Simulation summary

According to r2SCAN+rVV10 with HSE06 band edges, the R-3m NaHoS2(10-14)/F-43m InP(110) heterojunction (remark: 4f levels left out) has a valence offset (film less substrate) of -1.15 eV and a conduction offset (film less substrate) of 0.579 eV.
According to r2SCAN+rVV10 with HSE06 band edges, MgCl2/BiITe bilayer has an electron barrier from the lower sheet into the upper of 2.84 eV.
At the r2SCAN+rVV10 with HSE06 band edges level, P63/mmc TaS2(0001) on R-3m RbPrSe2(0001) (remark: this method failed a lab check: a barrier's change between two metals on one substrate; 4f levels left out) shows an electron barrier of 2.43 eV and a hole barrier of 0.0811 eV.
At the r2SCAN+rVV10 level, Fm-3m NaF(100) covered by P63/mmc TlInS2(0001) shows a work of separation of 0.146 J/m², a shortest distance across of 3.09 Å and an interface dipole of 0.107 eV.
At the r2SCAN+rVV10 level, Fd-3m Si(111) covered by P-3m1 Ba5Ta4O15(0001) shows a shortest distance across of 3.21 Å.
At the r2SCAN+rVV10 with HSE06 band edges level, the Pnnm PtO2(010)/R-3m MgB9N(01-15) heterojunction shows a valence offset (film less substrate) of -0.463 eV and a conduction offset (film less substrate) of -0.703 eV.
At the r2SCAN+rVV10 level, P42/nmc HfO2(001) covered by P21/c Ca3WO6(001) shows a work of separation of 1.84 J/m², a shortest distance across of 2.03 Å and an interface dipole of -2.55 eV.
At the r2SCAN+rVV10 with HSE06 band edges level, P63/mmc Zr(0001) on a Pbcn CaNb2O6(100) substrate, fit 2 (remark: this method failed a lab check: a barrier's change between two metals on one substrate) shows an electron barrier of 0.805 eV and a hole barrier of 4.48 eV.
At the r2SCAN+rVV10 with HSE06 band edges level, Fm-3m Fe3Al(111) on a P63/mmc InSe(0001) substrate (remark: this method failed a lab check: a barrier's change between two metals on one substrate) shows an electron barrier of 0.829 eV and a hole barrier of 0.293 eV.
According to r2SCAN+rVV10, Fm-3m Au(111) covered by Pnma NiSi(111) has a work of separation of 2.62 J/m², a shortest distance across of 2.44 Å and a contact potential of -0.725 eV.
At the r2SCAN+rVV10 level, I-42d ZnSnP2(110) covered by P63/mmc Mo2GaC(0001) (remark: this method failed a lab check: work of separation) shows a work of separation of 3.39 J/m².
At the r2SCAN+rVV10 with HSE06 band edges level, P4132 Nb3Al2C(100) on a Pbca HfO2(001) substrate, fit 2 (remark: this method failed a lab check: a barrier's change between two metals on one substrate) shows an electron barrier of 1.50 eV and a hole barrier of 4.51 eV.
According to r2SCAN+rVV10, I4/mmm ZrH2(101) covered by Fm-3m Ir(111), fit 2 has a work of separation of 4.04 J/m², a shortest distance across of 1.76 Å and a contact potential of 1.82 eV.
According to r2SCAN+rVV10, R32 Ni3S2(10-11) on Fm-3m TiC(100) has a work of separation of 1.60 J/m², a shortest distance across of 1.81 Å and a contact potential of 0.120 eV.
At the r2SCAN+rVV10 with HSE06 band edges level, P63/mmc Mg(0001) on a Fm-3m NaF(100) substrate (remark: this method failed a lab check: a barrier's change between two metals on one substrate) shows an electron barrier of 2.27 eV and a hole barrier of 6.57 eV.
According to r2SCAN+rVV10, I-42d CuAlS2(110) covered by R-3m NaLuS2(10-14) has a work of separation of 0.762 J/m², a shortest distance across of 2.32 Å and an interface dipole of -1.82 eV.